Calculated properties

Pd3Zn3SnGe [Pm], +2.4% biaxial strain in the (001) plane
functional: PBEsol
density of states within about 0.2 eV of the Fermi energy: 0.315 states/eV per atom
strain-induced change in total energy: 6.689 meV/atom
mean in-plane stress σ_∥ (positive = tensile): 2.959 GPa

TiSi (titanium monosilicide) [Cmmm]
functional: PBEsol
density of states within about 0.2 eV of the Fermi energy: 0.548 states/eV per atom
average band velocity magnitude at E_F: 4.359 10⁵ m/s

WReSSe3 [P3m1]
functional: PBE+D3(BJ)
density of states within about 0.2 eV of the Fermi energy: 0.463 states/eV per atom

Al4NSb3 [Cmmm]
functional: rSCAN
remark: doubtful
density of states within about 0.2 eV of the Fermi energy: 0.356 states/eV per atom

manganese cobalt nitride Mn2Co2N [Cmmm], uniaxially strained by +1% along [100]
functional: PBEsol
density of states within about 0.2 eV of the Fermi energy: 0.763 states/eV per atom
spin polarization near E_F: 20.44 %
maximum local spin moment: 2.537 μB
strain-induced change in total energy: 0.504 meV/atom
uniaxial normal stress (compression negative): 1.407 GPa

RuCoSnAl [P4mm]
functional: r2SCAN
density of states within about 0.2 eV of the Fermi energy: 0.287 states/eV per atom
spin polarization near E_F: 22.44 %
maximum local spin moment: 0.849 μB

InBiAsSb [R3m]
functional: PBE
density of states within about 0.2 eV of the Fermi energy: 0.613 states/eV per atom

GaBAsSb [R3m]
functional: LDA
density of states within about 0.2 eV of the Fermi energy: 0.363 states/eV per atom
average band velocity magnitude at E_F: 8.960 10⁵ m/s

intermetallic MnFe2Ni3 [P4/mmm], +0.5% biaxial strain parallel to (001)
functional: rSCAN
density of states within about 0.2 eV of the Fermi energy: 0.541 states/eV per atom
spin polarization near E_F: -42.87 %
maximum local spin moment: 3.429 μB

ordered SnS1.5Se0.5, two-dimensional crystal, same cell size and shape as Mo2S3Se
functional: PBEsol
density of states within about 0.2 eV of the Fermi energy: 0.258 states/eV per atom

intermetallic CoCuAl5 [Cm]
functional: SCAN
density of states within about 0.2 eV of the Fermi energy: 0.409 states/eV per atom

TiReS2Te2 [P-6m2]
functional: MS2
density of states within about 0.2 eV of the Fermi energy: 0.654 states/eV per atom
spin polarization near E_F: 34.34 %
maximum local spin moment: 0.466 μB

intermetallic PtAl5 [P4/mmm]
functional: PBEsol
density of states within about 0.2 eV of the Fermi energy: 0.377 states/eV per atom

MgPt [Pm-3m]
functional: PBEsol
density of states within about 0.2 eV of the Fermi energy: 0.485 states/eV per atom
average band velocity magnitude at E_F: 6.874 10⁵ m/s
relative total energy (P213 phase taken as zero): -124.9 meV/atom

intermetallic RhCu [P-6m2], same cell size and shape as NiCu
functional: PBEsol
density of states within about 0.2 eV of the Fermi energy: 1.217 states/eV per atom
average band velocity magnitude at E_F: 3.100 10⁵ m/s

GaBiPAs [Pmm2]
functional: PBE+D3(BJ)
density of states within about 0.2 eV of the Fermi energy: 0.286 states/eV per atom
average band velocity magnitude at E_F: 5.117 10⁵ m/s